Computed values

orthorhombic CsRbLi2Cd2Te4 [C222] | HSE06 | Rb–neighbour distance averaged over the 8 closest atoms: 3.978 Å
Rb3KSn2I12 [P1] | r²SCAN | Rb–neighbour distance averaged over the 8 closest atoms: 3.847 Å